DFT results

HSE06+D3 predicts that Mo₃Se₈W (P-6m2) (-3% biaxial strain in the (0001) plane) has a calculated energy band gap of 1.41 eV. GFN1-xTB (tight binding) gives anti-CdI2-type dititanium oxide (+4.5% shear strain between [0001] and [1-100]) a calculated energy band gap of 0.00 eV. HSE12 gives As₃N₅ (C2/c) a calculated energy band gap of 3.76 eV. HSE06 gives Pb₂S₃ (R-3) a calculated energy band gap of 0.71 eV. HISS gives BiPd₈Sn₂ (C2/m) a calculated energy band gap of 0.00 eV. MN12-SX gives ZnAl2O4 spinel (Fd-3m) (+3% shear strain between [001] and [110]) a calculated energy band gap of 5.85 eV. PBEsol gives MnCu5As (P4/mmm) a calculated energy band gap of 0.00 eV. r2SCAN+D3(BJ) predicts that STe₇W₄ (Pm) (-1.5% biaxial strain in the (001) plane) has a calculated energy band gap of 0.00 eV. TPSS gives CoIr₂Y₂ (Immm) a calculated energy band gap of 0.00 eV. PBEsol+SOC gives KYZnCl6 (P312) a calculated energy band gap of 4.23 eV. r2SCAN gives C₃H₆CrN₂O₆ (P2₁/m) (-0.75% biaxial strain in the (001) plane) a calculated energy band gap of 1.55 eV. GW (G0W0 from PBEsol) predicts that lithium cyanamide (I4/mmm) has a calculated energy band gap of 5.94 eV. HSE06 predicts that BaPb₅ (P6/mmm) (on the lattice of BaSn5) has a calculated energy band gap of 0.00 eV. PBEsol gives As₂Cd₂Sr (P-3m1) (-0.8% uniaxial strain along [0001]) a calculated energy band gap of 0.21 eV. PBEsol predicts that Cd₃Pb₃S₂Se₄ (P3m1) has a calculated energy band gap of 1.02 eV. TASK predicts that ScAsO4 (P21/c) has a calculated energy band gap of 3.28 eV.